Computed values

We ran r²SCAN on orthorhombic ordered Cd<sub>0.25</sub>Hg<sub>0.25</sub>Zn<sub>0.5</sub>S in Ama2, orthorhombic and found that its atomic volume is 22 Å³/atom.
When trigonal HfGeSi<sub>2</sub>O<sub>8</sub> in P3, trigonal ((0001) biaxial strain, ε<sub>∥</sub> = +1.6%, ε<sub>⊥</sub> = 0) is calculated with r²SCAN, the average nearest-neighbor distance is 1.652 Å, the minimum distance from Hf to its nearest neighbors is 1.924 Å and the distance from Hf to its farthest first-shell neighbor is 1.939 Å.
We ran GGA-PBEsol on tetragonal CaYFe<sub>2</sub>O<sub>5</sub> in P4/mmm, tetragonal and found that its ΔE<sub>f</sub> is -2.2 eV per atom.
We ran MACE-MPA-0 (machine-learned potential) on tetragonal Y<sub>6</sub>Ir<sub>4</sub>AgAu in I4/mmm, tetragonal and found that its bulk modulus B<sub>0</sub> is 101 GPa.
We ran GGA-PBEsol on trigonal Ta<sub>4</sub>V<sub>6</sub>PbSi in P-3m1, trigonal and found that its ΔE<sub>f</sub> is -0.1 eV per atom.
We ran rVV10 on orthorhombic NOCl in Pnma, orthorhombic and found that its atomic volume is 18 Å³/atom.
We ran LDA on trigonal ordered Bi<sub>2</sub>Se<sub>0.5</sub>S<sub>0.5</sub> in P-3m1, trigonal and found that its DOS near E<sub>F</sub> (about ±0.4 eV) is 0.490 states/eV per atom.
When tetragonal Pb<sub>4</sub>PBiS in I4mm, tetragonal (external pressure of 1 GPa) is calculated with r²SCAN, the atomic volume is 31 Å³/atom.
We ran GGA-PBEsol on HfCoCu4 in F-43m and found that its computed band gap is 0.0 eV.
We ran HSE06 on rhombohedral RbPbCl<sub>3</sub> in R-3, rhombohedral and found that its computed direct band gap is 4.743 eV.
When trigonal CdSnBr<sub>6</sub> in P-3, trigonal is calculated with MACE-MPA-0 (machine-learned potential), the ω<sub>max</sub>(Γ) of the simulation cell is 209.7 cm^-1 and the energy relative to the R-3 ordering is -38.41 meV/atom.
When orthorhombic Nb<sub>3</sub>Ru<sub>5</sub>Ni<sub>4</sub> in Pmmm, orthorhombic (-2% (100) biaxial strain) is calculated with HSE06, the DOS near E<sub>F</sub> (about ±0.4 eV) is 0.508 states/eV per atom, the elastic strain energy is 14.31 meV/atom and the mean in-plane normal stress in the tension-positive convention is -9.033 GPa.
We ran r²SCAN on Ta5CN4 in R-3m (at 6 GPa) and found that its lattice parameter a is 3.110 Å, its c is 37.89 Å, its ρ<sub>calc</sub> is 15.27 g/cm^3, its average nearest-neighbor distance is 2.176 Å, its minimum distance from Ta to its nearest neighbors is 2.155 Å and its distance from Ta to its farthest first-shell neighbor is 2.265 Å.
When orthorhombic Zr<sub>5</sub>C<sub>4</sub>O in Immm, orthorhombic is calculated with SevenNet-0 (machine-learned potential), the bulk modulus B<sub>0</sub> is 230 GPa.
When cubic HfTaIr<sub>6</sub> in Fm-3m, cubic is calculated with r²SCAN, the ΔE<sub>f</sub> is -0.8 eV per atom.
When tetragonal Cr<sub>2</sub>B is calculated with MS-PBEl, the DOS near E<sub>F</sub> (about ±0.2 eV) is 0.722 states/eV per atom.
We ran MACE-MPA-0 (machine-learned potential) on rhombohedral LaAsO<sub>3</sub> in R3m, rhombohedral (cell parameters taken from LuAsO<sub>3</sub>) and found that its second-order elastic constant C<sub>11</sub> is 151.8 GPa, its second-order elastic constant C<sub>12</sub> is 256.0 GPa, its second-order elastic constant C<sub>13</sub> is 109.1 GPa, its second-order elastic constant C<sub>33</sub> is 22.73 GPa and its second-order elastic constant C<sub>44</sub> is -14.60 GPa.
When MgHgGe2P4 in I-4 (-1.2% uniaxial strain along [001]) is calculated with HSE06, the mean strain normal to the load axis is 0.418 %.
When monoclinic ordered InI<sub>0.5</sub>Br<sub>0.5</sub> in C2/m, monoclinic is calculated with PET-OMAD-S+D3(BJ) (machine-learned potential), the atomic volume is 36 Å³/atom.
When Mg2CoAl in P63/mmc is calculated with r²SCAN, the DOS near E<sub>F</sub> (about ±0.2 eV) is 0.741 states/eV per atom, the Hill-averaged shear modulus G<sub>H</sub> is 38.19 GPa, the E<sub>VRH</sub> is 98.37 GPa, the second-order elastic constant C<sub>11</sub> is 139.8 GPa, the second-order elastic constant C<sub>12</sub> is 73.31 GPa and the second-order elastic constant C<sub>13</sub> is 53.19 GPa.
We ran MACE-MPA-0 (machine-learned potential) on rhombohedral Sr<sub>3</sub>Cr<sub>2</sub>O<sub>8</sub> in R-3m, rhombohedral (uniaxially strained by +0.75% along [0001]) and found that its elastic strain energy is 0.304 meV/atom and its axial stress under uniaxial loading (tensile positive) is 0.885 GPa.
When Rb3VSeTe3 in R3m (on the lattice of Rb3NbSeTe3) is calculated with LDA, the conduction-band effective mass is 1.01 mₑ.
We ran rVV10 on orthorhombic W<sub>3</sub>NbS<sub>6</sub>Te<sub>2</sub> in Imm2, orthorhombic and found that its ΔE<sub>f</sub> is -0.7 eV per atom.
When orthorhombic Rb<sub>4</sub>F<sub>3</sub>Br in Pmmm, orthorhombic (cell parameters taken from Cs<sub>4</sub>F<sub>3</sub>Br) is calculated with HSE06, the conduction-band effective mass is 0.50 mₑ.
We ran SevenNet-l3i5 (machine-learned potential) on cubic Ba<sub>2</sub>UCuS<sub>6</sub> in Fm-3m, cubic (remark: without LO-TO splitting) and found that its highest Γ-point phonon frequency is 387 cm^-1.
When Mg3ZnSeS2Te in Fmm2 is calculated with PET-OMat-S (machine-learned potential), the polycrystalline shear wave velocity is 2.388 km/s and the θ<sub>D</sub> from elastic constants is 270.1 K.
We ran optPBE-vdW on inverse Heusler Fe2CoSi in F-43m and found that its θ<sub>D</sub> from elastic constants is 518.0 K.
When monoclinic C<sub>10</sub>H<sub>8</sub>N<sub>6</sub> in P2<sub>1</sub>, monoclinic (external pressure of 1.5 GPa) is calculated with r²SCAN+D3(BJ) (remark: doubtful), the direction-averaged hole mass m<sub>h</sub> (harmonic mean) is 4.774 mₑ.
We ran r²SCAN+D3(BJ) on 1T-Nb<sub>2</sub>CS<sub>2</sub> (external pressure of 0.5 GPa) and found that its DOS near E<sub>F</sub> (about ±0.2 eV) is 0.285 states/eV per atom.
We ran r²SCAN on FeCo6Pd in Pmm2 and found that its net magnetization is 1.7 μB/atom.
When FeAlSn in I4mm (+2.25% biaxial strain in the (001) plane) is calculated with SOGGA11, the DOS near E<sub>F</sub> (about ±0.2 eV) is 0.237 states/eV per atom, the average v<sub>F</sub> is 5.035 10⁵ m/s, the DOS spin polarization near E<sub>F</sub> is 88.29 %, the largest on-site spin moment is 1.210 μB, the elastic strain energy is 3.995 meV/atom and the mean in-plane normal stress in the tension-positive convention is 1.920 GPa.
We ran rev-vdW-DF2 on tetragonal Ti<sub>4</sub>N<sub>3</sub> in I4/mmm, tetragonal (external pressure of 10 GPa) and found that its DOS near E<sub>F</sub> (about ±0.2 eV) is 0.535 states/eV per atom.